DFT results

BaW2O6 [Cmcm, no. 63], (120) face / DFT (r2SCAN) / surface energy σ 0.97 J m-2
La4Ti3O12 [R-3, no. 148], S interstitial / r²SCAN, against HSE06's band edges / donor CTL below the CB minimum 1.78 eV / acceptor ionisation energy (EA − EV) 3.29 eV / deepest defect level measured from the nearest band edge 2.23 eV